First-principles data

With r2SCAN molecular dynamics, we obtain for one impact of a neutral 35 eV Ar atom on pristine TiN(100) (incident along the normal, on a line that passes 1.08 Å from N at the top and 1.12 Å from Ti 0.2 Å below the top, slab at 0 K, depths below the host's highest atom, negative above it) (remark: one trajectory, not a mean) a kinetic energy of the projectile at t = 1 fs of 35.03 eV, a kinetic energy of the projectile at t = 6 fs of 35.01 eV, a kinetic energy of the projectile at t = 11 fs of 34.80 eV, a kinetic energy of the projectile at t = 16 fs of 33.22 eV, a kinetic energy of the projectile at t = 21.4 fs of 25.59 eV and a kinetic energy of the projectile at t = 26.6 fs of 11.77 eV.
Calculations on one impact of a neutral 25 eV Ar atom on monoclinic HfO₂(001), bare and reconstructed (incident along the normal, aimed at a point 0.1 Å from the highest Hf atom, on a line that passes 1.72 Å from O at the top and 0.10 Å from Hf 0.9 Å below the top, slab at 0 K, depths below the host's highest atom, negative above it) with r2SCAN molecular dynamics (remark: one trajectory, not a mean) yield a kinetic energy of the projectile at t = 1.2 fs of 25.02 eV, a kinetic energy of the projectile at t = 7.1 fs of 25.04 eV, a kinetic energy of the projectile at t = 13 fs of 24.93 eV, a kinetic energy of the projectile at t = 18.9 fs of 23.85 eV, a kinetic energy of the projectile at t = 26.2 fs of 12.92 eV and a kinetic energy of the projectile at t = 30.2 fs of 1.67 eV.
With r2SCAN molecular dynamics, we obtain for one impact of a neutral 25 eV Xe atom on initially bare Si(100), with buckled dimers (p(2×2)), after adding 13.5 F per nm² (incident along the normal, aimed at a point 0.1 Å from the highest Si atom, on a line that passes 1.30 Å from F 0.8 Å above the top and 1.50 Å from F 0.6 Å above the top, slab at 0 K, depths below the host's highest atom, negative above it) (remark: one trajectory, not a mean) a kinetic energy of the projectile at t = 88.8 fs of 0.43 eV, a kinetic energy of the projectile at t = 130.3 fs of 0.23 eV, a kinetic energy of the projectile at t = 213.8 fs of 0.09 eV, a kinetic energy of the projectile at t = 340.7 fs of 1.02 eV, a kinetic energy of the projectile at t = 466.7 fs of 1.34 eV and a kinetic energy of the projectile at t = 550.7 fs of 1.33 eV.
With r2SCAN molecular dynamics, we obtain for one impact of a neutral 25 eV Ne atom on amorphous SiO₂ slab bearing 1.4 free OH groups per square nanometer (incident along the normal, aimed at a point 0.1 Å from the highest Si atom, on a line that passes 1.28 Å from O at the top and 1.96 Å from H 0.1 Å above the top, slab at 0 K, depths below the host's highest atom, negative above it) (remark: the total energy wasn't well conserved; one trajectory, not a mean; a learned potential made the glass) a kinetic energy of the projectile at t = 0.8 fs of 25.00 eV, a kinetic energy of the projectile at t = 5.1 fs of 24.72 eV, a kinetic energy of the projectile at t = 9.3 fs of 22.63 eV, a kinetic energy of the projectile at t = 14 fs of 16.01 eV, a kinetic energy of the projectile at t = 18.7 fs of 5.71 eV and a kinetic energy of the projectile at t = 21.2 fs of 3.71 eV.
With r2SCAN molecular dynamics, we obtain for one impact of a neutral 15 eV Ar atom on bare MgO(100) (incident along the normal, aimed at a point 0.1 Å from the highest atom, which is O, on a line that passes 0.09 Å from O at the top and 0.10 Å from Mg 2.1 Å below the top, slab at 0 K, depths below the host's highest atom, negative above it) (remark: the total energy wasn't well conserved; one trajectory, not a mean) a kinetic energy of the projectile at t = 1.3 fs of 15.03 eV, a kinetic energy of the projectile at t = 8.9 fs of 14.94 eV, a kinetic energy of the projectile at t = 16.7 fs of 13.86 eV, a kinetic energy of the projectile at t = 25.2 fs of 8.11 eV, a kinetic energy of the projectile at t = 27.3 fs of 6.26 eV and a kinetic energy of the projectile at t = 52.2 fs of 0.57 eV.
Calculations on one impact of a neutral 25 eV Ar atom on β-Si3N4(0001) with 6.0 NH2 and 6.0 NH per nm², after 4.0 exchanges per nm² of NH2 for Cl (incident along the normal, on a line that passes 1.45 Å from Cl 0.3 Å above the top and 1.65 Å from H 0.8 Å below the top, slab at 0 K, depths below the host's highest atom, negative above it) with r2SCAN molecular dynamics (remark: one trajectory, not a mean) yield a kinetic energy of the projectile at t = 1.2 fs of 25.01 eV, a kinetic energy of the projectile at t = 7.1 fs of 24.92 eV, a kinetic energy of the projectile at t = 13 fs of 24.19 eV, a kinetic energy of the projectile at t = 19 fs of 21.23 eV, a kinetic energy of the projectile at t = 26.7 fs of 16.15 eV and a kinetic energy of the projectile at t = 33.9 fs of 13.76 eV.